compound; space group; theory; result
Co2NiSe4; Fd-3m; r2SCAN; total magnetic moment per atom 0.00 Bohr magnetons per atom
H2N6Zr7; R-3m; isotropic Eliashberg theory in r2SCAN; superconducting Tc within the isotropic approximation to Eliashberg theory 8.1 K